Computed values

AgCu2Al2 [P4/mbm] was studied in OFR2, where its density of states within about 0.2 eV of the Fermi energy equals 0.260 states/eV per atom.
a (100)-oriented tetragonal Cu1 Nb6 Ni1 surface [I4/mmm] (film 11.6 angstroms in thickness) was studied in HISS, where its density of states within about 0.2 eV of the Fermi energy equals 0.786 states/eV per atom.